{"formula": "α-As2Te3", "sg": "C2/m", "xc": "r²SCAN+rVV10", "lattice parameter a [Å]": 14.60, "unit-cell parameter b [Å]": 4.023, "unit-cell parameter c [Å]": 9.975, "β angle of the conventional unit cell [°]": 94.86, "lab value": "a = 14.4 Å (300 K, on the paper's own axes)"}
{"formula": "Ca2Cu7Al3", "sg": "P2/m", "case": "In-for-Al substitution (next to 2 Al and 6 Cu), 1 in 6", "xc": "r2SCAN", "electronic density of states near the Fermi level (within about 0.4 eV) [states/eV per atom]": 0.411}
{"formula": "Co2PtCu4", "sg": "P1", "xc": "EAM (force field)", "transverse sound velocity vt of the polycrystalline aggregate [km/s]": 2.249, "ΘD (elastic) [K]": 332.0}
{"formula": "Sc5Sb4S", "sg": "I4/mmm", "case": "(100) surface, 4.0 Å film", "xc": "PBEsol", "vacuum work function [eV]": 3.9}
{"formula": "YHSe2", "sg": "P2_1/m", "case": "nanosheet, 2 layers", "xc": "N12-SX", "electron affinity χ [eV]": 3.7}
{"formula": "CaScSb", "sg": "P4/nmm", "case": "neutral Sc antisite on the Ca site, 24-atom cell, from the pure elements", "xc": "GAM", "remark": "doubtful: it includes the strain energy of another functional's geometry", "E_form [eV]": 0.1}
{"formula": "Cd5ZnS6", "sg": "Pm", "case": "In-for-Cd substitution (site 1 of 5), 1 in 20", "xc": "PBEsol", "substitutional energy [eV]": 0.8}
{"formula": "Mg3RuPd2Sn3", "sg": "P-62m", "case": "Ge-for-Sn substitution, 1 in 9", "xc": "PET-MAD-S 1.6 (machine-learned potential)", "substitutional energy [eV]": 0.1}